BP (P-6m2, No. 187)
functional: WC
DOS near E_F (about ±0.2 eV): 0.309 states/eV per atom
mean Fermi velocity ⟨v_F⟩: 14.22 10⁵ m/s
ΔE relative to the ZB phase: 1206 meV/atom

Au2NiGa (P4/mmm)
functional: OFR2
DOS near E_F (about ±0.2 eV): 0.473 states/eV per atom
mean Fermi velocity ⟨v_F⟩: 5.088 10⁵ m/s